r2SCAN+rVV10 run on the 180° domain wall on (21-30) in wurtzite CdSe, an IDB* with a kink every 2½ cells, whose step moves those kinks finished: mean bond length of Cd (inside a domain) = 2.643 Å, mean bond length of Cd (at the wall) = 2.645 Å, mean bond length of Cd (at the moving wall's transition state) = 2.639 Å
LAK on r2SCAN geometries run on amorphous mixed oxide of indium, gallium and zinc in the atomic proportions 2:1:3, O atom (bonded to 1 In, 1 Ga and 1 Zn; 3.79 Å from the defect) at interstitial H (charge +1; as a hydroxyl; nearest metals Zn at 2.4 Å, Zn at 2.4 Å, In at 2.7 Å, In at 2.8 Å and In at 2.8 Å) (remark: such values missed their lab check; a learned potential made the glass) finished: quadrupole coupling C_Q of ¹⁷O = 4.66 MHz
HSE06-D3(BJ)//r2SCAN+rVV10 run on otherwise H-terminated 4H-SiC(000-1) with bilayer steps, reaction SiH2(g) → SiH2* (addition to dangling bonds; the Si atom bridges the two sites) at an atom of a step's edge and a top atom bonded to it (bare Si and bare C), 2.62 nm² simulation cell (remark: not checked against measurements; a structure isn't fully relaxed) finished: reaction energy (from the separated reactants to the product) = -3.59 eV
r2SCAN run on Ir [Fm-3m], unsupported (110) film with a thickness of 1.77 nm, made, 13 ML thick (remark: not checked against measurements) finished: excess energy over the bulk crystal (0 K) = 0.313 eV/atom, excess energy per nominal surface area (0 K) = 3.11 J/m²
scalar-relativistic r2SCAN run on pair of neutral S and Ag atoms in vacuum, most stable electronic state found within the spin-unrestricted approach finished: net number of unpaired spins (0.25 Å apart) = 1, net number of unpaired spins (0.3 Å apart) = 3, net number of unpaired spins (0.35 Å apart) = 1, net number of unpaired spins (0.4 Å apart) = 1, net number of unpaired spins (0.45 Å apart) = 1, net number of unpaired spins (0.5 Å apart) = 1
r2SCAN run on amorphous mixed oxide of indium, gallium and zinc in the atomic proportions 3:1:1, O atom (neighbours In at 2.12 Å (which has 6 O), In at 2.14 Å (6 O), In at 2.18 Å (5 O), In at 2.28 Å (4 O); 3.66 Å from the defect) at an O vacancy (charge 0; the missing O was bonded to 3 In; nearest metals In at 1.7 Å, In at 2.0 Å, In at 2.6 Å, Zn at 3.3 Å and In at 3.6 Å) (remark: such values missed their lab check; a learned potential made the glass) finished: quadrupole coupling C_Q of ¹⁷O = -1.14 MHz, field-gradient asymmetry η = 0.63
PBE0-D3(BJ) run on gas-phase reaction CHI3 → CI3 + H finished: bond dissociation enthalpy at 298 K = 364.4 kJ/mol, reaction entropy at 298 K and 1 bar = 119 J/(mol K)
r2SCAN+rVV10 run on Ru(0001) (clean surface), AlCl3 adsorbed on a full inhibitor layer of (dimethylamino)trimethylsilane (bound by SiMe3(NMe2) → SiC5H14N* + ½ H2; 1.9 per nm²), less one molecule per cell,, 1.57 nm² periodic slab model (remark: not checked against measurements) finished: molecular adsorption energy (negative if bound) = -2.95 eV
r2SCAN+rVV10//rev-vdW-DF2 run on the reaction Mo(HBr)N* → MoN* + HBr* on Mo/N-terminated β-Mo2N(001) (remark: this method puts whole depositions too far uphill) finished: reaction energy (each species adsorbed separately) = 0.30 eV
HSE06-D3(BJ)//r2SCAN+rVV10 run on AlN(0001) with a mixed 3:1 NH2:NH3 termination, one group on every top Al atom, reaction N-H* + Ru(EtCp)2 → N-Ru(EtCp)* + EtCpH (Ru(EtCp)2 = bis(ethylcyclopentadienyl)ruthenium), 1.00 nm² periodic slab model (remark: not checked against measurements; the polar slab has an unscreened field) finished: reaction energy (from the separated reactants to the separated products) = 0.92 eV
LAK on r2SCAN geometries run on reduced-density amorphous InGaZnO4 (ρ = 4.75 g cm⁻³), Zn atom (bonded to 3 O and 1 H; to 3 O without the defect; 1.73 Å from the defect) at interstitial H (charge -1; as H on metal; nearest metals Ga at 1.7 Å, Zn at 1.7 Å, Zn at 3.4 Å, In at 3.6 Å and Zn at 3.6 Å) (remark: such values missed their lab check; a learned potential made the glass; usually not the lowest form at this charge) finished: quadrupole coupling C_Q of ⁶⁷Zn = -30.0 MHz
r2SCAN + dilute-defect thermodynamics run on PdSi [Pnma], Si-rich by 0.2 at.% (remark: this method missed its lab check on diffusion in compounds; a lower path may exist) finished: effective activation energy at 300 °C of diffusion by the Pd vacancy, formation plus migration (along a) = 2.38 eV, effective activation energy at 300 °C of diffusion by the Pd antisite-vacancy pair, formation plus migration (along a) = 5.96 eV, effective activation energy at 300 °C of diffusion by the Si antisite-vacancy pair, formation plus migration (along a) = 2.07 eV, effective activation energy at 300 °C of diffusion by the divacancy, formation plus migration (along a) = 2.43 eV, effective activation energy at 300 °C of diffusion by the Si interstitial, formation plus migration (along a) = 2.79 eV
r2SCAN run on amorphous mixed oxide of indium, gallium and zinc in the atomic proportions 1:1:4, O atom (bonded to 1 Ga and 2 Zn; 1.72 Å from the defect) at interstitial H (charge +1; as a hydroxyl; nearest metals Ga at 2.5 Å, Zn at 2.5 Å, Zn at 2.5 Å, Zn at 2.6 Å and Zn at 2.9 Å) (remark: not checked against measurements; a learned potential made the glass; without the cell's charged background, about 0.2 eV higher per unit of positive charge; with the core hole its sign may differ) finished: initial-state O 1s binding-energy shift (relative to its element's mean in the defect-free film) = 0.31 eV, initial-state O 1s binding-energy shift (relative to the same atom without the defect) = 0.52 eV
r2SCAN run on Cu2O [Pn-3m], Cr_Cu center finished: unpaired electrons (charge +1) = 4, unpaired electrons (charge 0) = 5, local moment on the Cr atom (charge +1, in its PAW sphere) = 3.32 μB, local moment on the Cr atom (charge 0, in its PAW sphere) = 3.47 μB
HSE06 run on monoclinic HfO2 [P2_1/c], Hg_Hf center, minimum-energy configuration at every charge state (remark: not checked against measurements) finished: relaxation volume (charge 0) = 9.4 Å³, slope of the formation energy with tensile biaxial strain in the (001) plane (charge 0) = -221 meV/%, slope of the formation energy with tensile strain under uniaxial stress along [100] (charge 0) = -96 meV/%
HSE06 on r2SCAN+rVV10 geometries run on isolated slab with 8 metal-atom layers built from bulk ferroelectric Pca21 Hf0.5Zr0.5O2 in the (110) orientation, P ∥ c, alternating Hf/Zr planes, 1 HF(ads)/37 Å² on each face (remark: not checked against measurements) finished: surface energy (mean of both faces, relative to the crystal and free HF at 0 K) = 0.42 J/m², energy relative to the bulk monoclinic (P21/c) phase and free HF at 0 K = 188.8 meV per cation, energy of the crystal that it was cut from relative to the bulk monoclinic (P21/c) phase = 67.1 meV per cation, energy change from the bare film (per HF taken up, negative if favorable) = -2.678 eV
optB88-vdW//rev-vdW-DF2 run on cleavage of chlorine from surface-bound SiBr2Cl, with SiBr2 and Cl both staying adsorbed, on tetragonal WSi2(112) terminated by silicon (remark: the same calculation in rev-vdW-DF2 missed its lab check) finished: activation barrier from the adsorbed reactant = 0.32 eV
r2SCAN-D4/SMD//B3LYP-D4 run on attack of HF in water that breaks the Ge-Ge bond of Ge(SiH3)2(OH)-GeH3 (a model cluster for SiGe), with 3 extra water molecules treated explicitly, 1 mol L⁻¹ etchant, direct pathway involving no adduct (remark: this method missed its lab check; ωB97M-V's barriers for Ge and SiGe are far above those from measured etch rates) finished: Gibbs energy barrier at 25 °C (largest rise from the reactants or any minimum reached first) = 131.8 kJ/mol, log10 of the Eyring rate per bond in s⁻¹ (25 °C, 1 mol/L of etchant) = -10.3
r2SCAN+rVV10 run on hydroxylated monoclinic ZrO2(-111) with 4.5 bridging OH/nm², reaction O-Zr(NEtMe)3* + H2O → O-Zr(NEtMe)2(OH)* + HNEtMe (co-reactant's ligand exchange; following O-H* + Zr(NEtMe)4 → O-Zr(NEtMe)3* + HNEtMe; the grafted Zr is bonded to two O of the surface), 1.33 nm² simulation cell (remark: this method missed its lab check on barriers; the barrier may be largely the molecule's release from another site) finished: activation barrier (from the adsorbed state) = 0.99 eV, transition-state energy (relative to the separated reactants) = -0.22 eV, reverse barrier (from the adsorbed products) = 0.69 eV
r2SCAN+rVV10 run on β-Si3N4(0001) with 6.0 NH2 and 6.0 NH per nm², reaction N-AlCl2* + NH3 → N-AlCl(NH2)* + HCl (co-reactant's ligand exchange; following N-H* + AlCl3 → N-AlCl2* + HCl; the grafted Al is bonded to one N and two NH2 of the surface), 1.50 nm² cell (remark: this method missed its lab check on barriers) finished: activation barrier (from an intermediate) = 0.81 eV, transition-state energy (relative to the separated reactants) = 0.33 eV, reverse barrier (from an intermediate) = 0.86 eV, overall barrier (largest rise from any state to a later one, desorption included) = 1.80 eV
r2SCAN run on amorphous In-Ga-Zn oxide (In:Ga:Zn = 2:1:2), O atom (bonded to 1 In and 3 Zn; 2.92 Å from the defect) at an O vacancy (charge 0; the missing O was bonded to 1 In, 1 Ga and 1 Zn; nearest metals Zn at 1.7 Å, In at 1.8 Å, Ga at 2.4 Å, Zn at 2.9 Å and In at 3.2 Å) (remark: not checked against measurements; a learned potential made the glass; with the core hole its sign may differ) finished: initial-state O 1s binding-energy shift (relative to its element's mean in the defect-free film) = 0.58 eV, initial-state O 1s binding-energy shift (relative to the same atom without the defect) = 0.11 eV
PBEsol run on polar orthorhombic (Pca21) Hf0.5Zr0.5O2 with Y on 12.5% of the cation sites, Ge on 6.25% of the cation sites and compensating vacancies on 3.12% of the O sites, stress-free, one quasi-random Hf13Zr13Y4Ge2O62 cell finished: mean static permittivity (at fixed strain) = 26.1, static permittivity along the long axis a (at fixed strain) = 21.3, static permittivity along b (at fixed strain) = 26.1, static permittivity along the polar axis c (at fixed strain) = 30.9
ωB97M-V without VV10//ωB97X-D3(BJ) run on gaseous Co(CO)(NO)(OH2), name: aqua(carbonyl)(nitrosyl)cobalt (remark: spin-contaminated) finished: dipole moment = 6.63 D
DD-PBE0 run on In-Sn-Zn-O in the amorphous phase, cation composition In:Sn:Zn = 1:1:1 (remark: a learned potential made the glass; not checked against measurements; larger cells give narrower gaps) finished: computed gap with tail states = 2.83 eV
ωB97M-V//ωB97X-D3(BJ) run on gas-phase dissociation Cu(O2CH)2⁻ (rearranged) → Cu(O2CH) + O2CH⁻ (remark: not checked against measurements; the double hybrid and the other functionals disagree) finished: dissociation energy at 0 K = 2.90 eV
transition-state theory on optB88-vdW//r2SCAN+rVV10 run on amorphous SiO2 surface bearing 4.1 OH groups per nm², Mo(CO)6 adsorbed on a full inhibitor layer of butylphosphonic acid (bound by BuPO3H2 + OH* → PC4H10O3* + H2O; 3.4 per nm²), 1.45 nm² periodic slab model (remark: not checked against measurements; one patch of a glass that a learned potential made; the slab has a lower form; with estimated vibrations) finished: Arrhenius activation energy of molecular desorption (250 °C) = 0.80 eV, log10 of the rate constant of molecular desorption in s⁻¹ (150 °C) = 6.9, log10 of the rate constant of molecular desorption in s⁻¹ (250 °C) = 8.7, log10 of the rate constant of molecular desorption in s⁻¹ (350 °C) = 10.0
LDA run on rocksalt MgO with 1 Mg replaced by Be in a supercell of 16 formula units, epitaxial (111) film, 0% in-plane biaxial strain, R3m symmetry, axes apc ≤ bpc ≤ cpc (remark: not checked against measurements) finished: lattice constant a = 4.146 Å, lattice constant b = 4.146 Å, lattice constant c = 4.146 Å, volume per formula unit = 17.82 Å³, largest deviation of a cell angle from 90° = 0.2 degrees
r2SCAN+rVV10 run on Pca2₁ ZrO2 with 12.5% Ti on the cation sites, (111) thin film under -2% biaxial strain, one quasirandom Zr28Ti4O64 supercell finished: volume per cation site = 32.48 Å³, mean polar displacement of the anions from their fluorite sites = 0.304 Å, mean in-plane stress (positive if tensile) = -7.6 GPa
r2SCAN + SOC run on Au3Cd [Pm-3m], structure optimized with r2SCAN finished: ballistic conductance per area (across the (001) plane) = 0.809 ×10¹⁵ S/m², ballistic conductance per area (across the (110) plane) = 0.851 ×10¹⁵ S/m², ballistic conductance per area (across the (111) plane) = 0.827 ×10¹⁵ S/m²
r2SCAN+rVV10//rev-vdW-DF2 run on Mo(N(CH3)2)2 adsorbed on Mo(110) (remark: the same calculation in rev-vdW-DF2 missed its lab check) finished: formation energy (against Mo(s), CH4(g), NH3(g) and H2(g)) = 2.07 eV
detailed balance with unit sticking on RPBE//rev-vdW-DF2 run on SiCl2(ads) on NiSi2(111) with Si termination (remark: the same calculation in rev-vdW-DF2 missed its lab check on binding energies) finished: log10 of the desorption rate constant in s⁻¹ (200 °C) = 5.2, log10 of the desorption rate constant in s⁻¹ (300 °C) = 7.1, log10 of the desorption rate constant in s⁻¹ (400 °C) = 8.5
LAK + Landauer transport run on Σ5 (430)/(100)[001] asymmetric tilt grain boundary in bcc W (remark: the same calculation in r2SCAN missed its lab check) finished: specific resistance = 1.70 fΩ m², mean electron reflection probability (incident from the (430) grain) = 53.9 %, mean electron reflection probability (incident from the (100) grain) = 57.9 %, Landauer conductance per area = 0.3290 ×10¹⁵ S/m²